Computed values

According to r2SCAN+rVV10, substitutional zinc on the aluminum site in C11b AlCr$_{2}$ (1-in-9 replacement) has a substitution energy of 0.90 eV.

According to MS0, substitutional aluminum on the zinc site (site 2 of 2) in ordered Mg$_{0.5}$Zn$_{0.5}$O (C222, #21) (1-in-12 replacement) (remark: doubtful: it includes the strain energy of another functional's geometry) has a substitution energy of -2.67 eV.

At the r2SCAN level, substitutional indium on the silver site (14-fold site) in Ag$_{3}$ScCa$_{2}$ (P4/mmm, #123) (1-in-12 replacement) shows a substitution energy of -0.40 eV.

At the SCAN+rVV10 level, substitutional iodine on the tellurium site in rock-salt stannous telluride (1-in-16 replacement) (remark: doubtful: it includes the strain energy of another functional's geometry) shows a substitution energy of 0.31 eV.

At the PBEsol level, substitutional iridium on the indium site in orthorhombic indium(II) sulfide (1-in-16 replacement) shows a substitution energy of 0.99 eV.

According to LAK, Cd substituting for In in Sc3In2Al (P4/mmm) (1 in 8) (remark: doubtful: it includes the strain energy of another functional's geometry) has a substitution energy of 0.43 eV.

At the vdW-DF2 level, substitutional bromine on the tellurium site in V$_{2}$Te (P4/nmm, #129) (1-in-8 replacement) shows a substitution energy of -0.42 eV.

At the PBEsol level, Sb substituting for Bi in cubic K3Bi (Fm-3m) (1 in 8) shows a substitution energy of -0.09 eV.

According to r2SCAN+SOC, substitutional germanium on the aluminum site (next to 3 Ni and 3 Pd) in Al$_{2}$Ni$_{3}$PdZr$_{2}$ (P3m1, #156) (1-in-8 replacement) (remark: doubtful: it includes the strain energy of another functional's geometry) has a substitution energy of 0.07 eV.

At the AM05 level, Cl substituting for N in SiN2 (Pa-3) (1 in 16) (remark: doubtful: it includes the strain energy of another functional's geometry) shows a substitution energy of 6.76 eV.

At the BEEF-vdW level, Sb substituting for Sn in CaLaPt4Sn2 (P-6m2) (1 in 8) (remark: doubtful: it includes the strain energy of another functional's geometry) shows a substitution energy of 0.09 eV.

According to vdW-DF-cx, substitutional antimony on the selenium site (3-fold site) in ZrIn$_{2}$Se$_{3}$ (P2$_{1}$/m, #11) (1-in-12 replacement) (remark: doubtful: it includes the strain energy of another functional's geometry) has a substitution energy of 1.73 eV.